Computed values

r2SCAN+rVV10 predicts that an N atom (bonded to 2 C and Sn; N-C 1.44 to 1.45 Å, N-Sn 2.08 Å) of intact adsorbed Sn(NMe2)4 on hydroxylated monoclinic HfO2(-111), with 2.3 terminal OH and 2.3 bridging OH per nm² (coverage 0.76 per nm²) (remark: at best metastable, as a reacted form is lower) has a vertical offset Δz from the highest non-H atom of the pre-adsorption surface of 2.5 Å.